Crystal & Symmetry & Case & Method & Remark & Result \\
\hline
GaN (10-10) slab with every top Ga bonded to one NH2 and every top N to one H, after swapping 4.1 NH2/nm² for Cl & - & removal of one surface atom as GaCl3(g), 0.99 nm² surface cell & r2SCAN+rVV10 & not checked against measurements; an upper bound & removal energy at the easiest site found, with any ligands taken from the surface 9.77 eV \\
P adsorbed on Si-terminated TaSi2(10-12) & - & P areal density 1.0 nm⁻², minimum-energy site & r2SCAN+rVV10 on rescaled rev-vdW-DF2 geometries & the same calculation in rev-vdW-DF2 missed its lab check on pure metals & adsorption energy for PH3(g) + * → P* + 3/2 H2(g) (negative if exothermic) -1.40 eV \\
clean Pt(111) & - & ordered monolayer of the phosphonic acid C2H7O3P (R-PO(OH)2 → RPO3H* + ½ H2, R = ethyl), 5 molecules/nm², 1 per cell & r2SCAN+rVV10 on rev-vdW-DF2 geometries & this kind of calculation missed its lab check; such changes were mostly too negative; includes a rearrangement of the surface & ΔΦ -2.32 eV \\
bixbyite yttrium oxide & - & Y-site Co, Y site with 6 O ligands, mean bond length 2.28 Å, net spin moment 6 μB when the charge is +2 and 5 μB when it is +1, metastable geometry at charge +1 & r2SCAN + one-dimensional multiphonon theory with HSE06 coupling & the same atoms are lower as another defect; the spin is unsure; one charge would lose its carrier to a band; the host also self-traps holes; from an extrapolated curve; such values missed their lab check badly, and real capture can be far faster & hole-capture cross section of the +1 charge state at 300 K, direct multiphonon process 2.3e-22 cm² \\
zinc blende cadmium telluride & - & Te-site As & DD-RSH-CAM & - & shortest As–Cd separation, defect charge +1 2.65 Å; displacement of As from the lattice site in charge state +1 0.90 Å; shortest As–Cd separation, defect charge 0 2.61 Å; displacement of As from the lattice site in charge state 0 0.07 Å \\
B3-type GaN with cation-site occupancies of 8.33% Li and 16.7% Ti & - & zero stress, one Ga36Ti8Li4N48 special quasirandom structure (SQS) & r2SCAN+rVV10 & not checked against measurements & lattice constant a 4.512 Å \\
bare Al(111) & - & Co atom (in C5H5Co; bonded to 5 C, and to 4 Al of the surface) of the adsorbed product of the step Co(C5H5)(CO)* → Co(C5H5)* + CO* (earlier: CoCp(CO)2 dissociates at its bond to CO), coverage 0.91 per nm² & r2SCAN ΔSCF on r2SCAN+rVV10 geometries & its lab check passed, but had no case like this; its calibration, in a metal, may not carry over; the product may have lower forms; less sure for a transition metal in a compound & Co 2p3/2 BE (vs. E_F, one-point calibration to experiment) 778.51 eV \\
H-terminated In0.25Ga0.75N(0001) apart from the reaction site & - & reaction Mg(C5H5)2(g) + NH2* → NH(MgC5H5)* + C5H6(g) (exchange with a surface group; the two bonds swap partners) at a surface Ga atom, H adatoms at 0.75 per surface atom, one of them on an adjacent Ga, 1.11 nm² cell & rev-vdW-DF2//r2SCAN+rVV10 & not checked against measurements; a barrierless path may exist; a higher saddle may lie on the way; one random arrangement of the alloy; the saddle covers only a later part of the step; the saddle covers only part of the step & ΔE‡_rev (referenced to an intermediate) 1.09 eV \\
perovskite-type CaTiO3 with 2 Ca replaced by K and 1 O removed, per 8 formula units & - & most stable configuration found, stress-free, Pm symmetry, pseudocubic setting (a ≤ b ≤ c) & PBEsol on r2SCAN+rVV10 geometries & not checked against measurements & average a-axis dynamical effective charge of titanium 6.49 e; site-averaged b-axis Born effective charge of titanium 6.78 e; average c-axis Born charge of titanium 6.58 e; average a-axis dynamical effective charge of oxygen -3.02 e; site-averaged b-axis Born effective charge of oxygen -3.10 e; average c-axis Born charge of oxygen -3.02 e \\
amorphous SiO2 with one OH group to six Si (modelled as Si36O75H6) & - & reaction Si-OH + HBr → Si-Br + H2O of one molecule with one Si-OH bond, at one 1.61 Å bond picked as typical, with the attacked Si bonded to 4 O, and the leaving O to 1 H and 1 Si at an angle of 125° to the bond & transition-state theory on r2SCAN+rVV10 & not checked against measurements; the glass is a bond-switching model; may be several orders of magnitude too high; rough, as the saddle's unstable mode wasn't resolved; a higher saddle may lie on the way; no tunnelling or back reaction & common logarithm of the rate constant in s⁻¹ at T = 25 °C, given a molecule neighboring the bond -13.5; common logarithm of the rate per bond in s⁻¹ at sorption equilibrium with 1 bar of gas at 25 °C -15.3 \\
hexagonal niobium nitride & P-6m2 & In in solid solution, chemical-potential range limited by precipitation of the pure elements or by vacancies forming spontaneously, without other compounds as competing phases & PBEsol on r2SCAN geometries & the same calculation in r2SCAN missed its lab check & equilibrium E_a for Nb-vacancy-assisted diffusion from the ground-state site, Nb-rich 6.36 eV; activation energy for N-vacancy-mediated diffusion at equilibrium under Nb-rich conditions, referenced to the most stable site 8.93 eV; activation energy for Nb-vacancy-mediated diffusion at equilibrium under N-rich conditions, referenced to the most stable site 3.70 eV; equilibrium E_a for N-vacancy-assisted diffusion from the ground-state site, N-rich 16.92 eV \\
zinc-blende InP & F-43m & C on P's site next to P on In's site, charge 0, spin 1/2, about Cs symmetry, nucleus: P with 1 C at 1.79 Å and 2 P at 2.37 to 2.38 Å, part of the defect, 2.6 Å from the atom with the most spin & HSE06 hybrid DFT & - & local spin population from Voronoi analysis 0.164 electrons; PAW-sphere s spin population of the atom 0.103 electrons; p contribution to the site's PAW-sphere spin magnetisation 0.054 electrons; d-orbital spin population in the atom's PAW sphere 0.003 electrons \\
α-Al2O3 & R-3c & C on O's site next to a vacancy of O, net spin 1 μB at charge +3 and 0 μB at charge +2 & r2SCAN + one-dimensional multiphonon theory with HSE06 coupling & it has rearranged away from the named sites; one charge is never the lowest (negative U); the repulsion is overstated; such values missed their lab check badly, and real capture can be far faster & hole-capture cross section of the +2 charge state at 300 K, direct multiphonon process 1.6e-21 cm² \\
unmodified RuAl (110) surface & - & ordered monolayer of the carboxylic acid C5H10O2 (R-COOH → RCOO* + ½ H2, R = butyl), 5.32 molecules/nm², 2 per cell & optB88-vdW on rev-vdW-DF2 geometries & not checked against measurements; r2SCAN+rVV10's magnetism here may be an artefact & energy change per molecule on reaction of the gas with the uncoated surface (negative if energy is released) -1.84 eV \\
Pca2₁ HfO2 with 12.5% Tb on cation sites, compensated by vacancies on 3.12% of O sites & - & zero stress, one Hf28Tb4O62 SQS supercell, coherent switching, oxygen moving across the cation planes, Pbcm pathway & DFT-LDA & the same calculation in r2SCAN+rVV10 missed its lab check; real films switch at far lower fields & E_c,int from the path's maximum slope, forward direction 23.1 MV/cm; intrinsic coercive field for backward switching, from the steepest slope of the energy path 29.5 MV/cm \\
monoclinic hafnium oxide & - & Hf-site Pb, -1 charge state, S = 1/2, symmetry close to C1 & r2SCAN on HSE06 geometries & this charge is never the stable one & net spin magnetization summed over all Hf sites 0.04 electrons; net spin magnetization summed over all O sites 0.63 electrons; net spin magnetization summed over all Pb sites 0.32 electrons \\
germanium-I & - & substitutional Sn atom adjacent to a substitutional N atom, at the measured lattice, charge -1, Cs symmetry, local vibrational mode: the 2nd highest of 2 & r2SCAN meta-GGA & the structure may be metastable in r2SCAN & harm. freq. 542 cm^-1; harmonic vibrational frequency (64-site supercell, single k-point) 532 cm^-1; harmonic wavenumber after ¹⁴N → ¹⁵N isotopic substitution at the defect N atom 525 cm^-1 \\
m-Hf0.5Zr0.5O2 (001) slab in vacuum (P21/c, 6 cation layers) & - & Hf and Zr in alternate planes, 2×1 cell, bare, doped with 1 La for Hf and 1 interstitial H per 53 Å² cell, dopants in the outermost cation layer at the face with the lower vacuum level before doping & LDA on r2SCAN+rVV10 geometries & not checked against measurements & solution energy relative to hexagonal La2O3, H2O and monoclinic HfO2 -2.607 eV per La; change in vacuum level difference upon doping (initially higher-E_vac face minus initially lower-E_vac face) 0.53 eV \\
Al2O3 on cation-terminated In0.5Ga0.5As(001) & - & O atom (bonded to 3 Al at 1.77 to 1.80 Å; 2.2 Å from the defect's centre; 2.7 Å into the amorphous Al2O3 from the interface) at an O vacancy (charge +2; 1.7 Å into the amorphous Al2O3 from the interface) in a stack & r2SCAN ΔSCF on HSE06 geometries & atoms' shifts narrowly missed their lab check; one small model of the interface; the alloy is an ordered stand-in & O 1s BE shift (reference: mean peak position inside the amorphous Al2O3, defect absent) 1.30 eV \\
CH3CHCH2 on a ScSi(010) surface terminated by both Sc and Si atoms (indexed with c < a < b) & - & - & r2SCAN+rVV10//rev-vdW-DF2 & the same calculation in rev-vdW-DF2 missed its lab check on binding energies & adsorption free energy in the harmonic approximation at 200 °C and 10 Pa 0.33 eV; adsorption free energy in the harmonic approximation at 300 °C and 10 Pa 0.59 eV; adsorption free energy in the harmonic approximation at 400 °C and 10 Pa 0.85 eV \\
IrO2 & P42/mnm & rutile-type structure, in shear on (001) along [010], other stresses relaxed & RPBE & the same calculation in r2SCAN missed its lab check; the crystal gives way abruptly & ideal shear strength (first maximum of the true stress) 35.2 GPa \\
intermediate of ClO⁻-mediated oxidation of the Si–Si bond of Si(SiH3)3–SiH3, a cluster model of silicon, in water & - & 3 further explicit waters, etchant at 1 mol/L, multistep oxidation; at this point: with the bond whole & B3LYP-D4/C-PCM & - & Si–Si(leaving group) distance 2.354 Å \\
a-InZnO (In:Zn = 2:1) & - & O atom (bonded to 2 In and 1 Zn at 1.89 to 2.16 Å), non-defective cell, melt-quench realization 4 & r2SCAN meta-GGA & such values missed their lab check; a learned potential made the glass & ¹⁷O QCC (C_Q) 3.42 MHz; electric-field-gradient (EFG) asymmetry η 0.27 \\
Si(110) with a monolayer of H (one on each outermost Si atom) & - & etch step F2(g) → F (on the site's neighbour Si) + F (on the site's own Si), with the surface's Si-Si parted (the first reaction of F2 near the Si-Si back bond of (*Si)(*SiH)SiF2; once the site has reacted with 1 HF), 1.25 nm² surface cell & r2SCAN+rVV10 & this method missed its lab check on barriers; another bond may react more easily; the saddle may be that of another motion & reaction barrier measured from the adsorbed initial state 0.01 eV; E_TS (relative to separated reactants) -0.11 eV; backward barrier 7.51 eV; overall reaction barrier, taken as the greatest climb from any state to one after it 0.01 eV \\